| Crystal | Symmetry | Case | Theory | Result |
|---|---|---|---|---|
| tetragonal calcium tungsten nitride Ca₃W₂N₆ | I4/mmm, tetragonal | - | r²SCAN | cell length a 3.885 Å; lattice parameter c 19.68 Å; mass density 6.397 g/cc; mean nearest-neighbour distance 2.045 Å; minimum nearest-neighbour distance 1.806 Å |
| rhombohedral Sn₃Ge₃Si₈ | R3m, rhombohedral | substitutional H on the Ge site (site 3 of 3), on 1 of 9 sublattice sites | r²SCAN | cell length a 4.038 Å; lattice parameter c 69.31 Å; avg. dopant–NN distance (4 neighbors) 2.433 Å; volumetric strain based on volume per atom -2.213 % |
| AsO₂ | - | substitutional P on the O site (site 1 of 3) in a sheet, on 1 of 16 sublattice sites | r²SCAN | cell length a 5.048 Å; length of lattice vector b 7.773 Å; separation of the outermost nuclei along the surface normal 5.750 Å; avg. dopant–NN distance (2 neighbors) 2.350 Å; relative change in area per atom 2.008 % |
| tetragonal HfTiIr₂Co₂Zn₂ | P-4m2, tetragonal | - | r²SCAN | cell length a 4.264 Å; lattice parameter c 6.065 Å |